Task: estimate the EAM (force field) result for AgNi (space group Cmmm).
Answer: average volume per atom 14.5 Å^3/atom

Task: estimate the r²SCAN result for Sc$_{4}$Hf$_{2}$TlIn (space group P4/mmm) ((2,2) superlattice).
Answer: average volume per atom 22.9 Å^3/atom

Task: estimate the LDA result for SrCaNb$_{2}$O$_{6}$ (space group P4/mmm) ((1,1) superlattice) (remark: doubtful: it includes the strain energy of another functional's geometry).
Answer: formation enthalpy -3.19 eV/atom

Task: estimate the PBEsol result for MgCdTeSe (space group P4/mmm) ((1,1) superlattice).
Answer: average volume per atom 24.1 Å^3/atom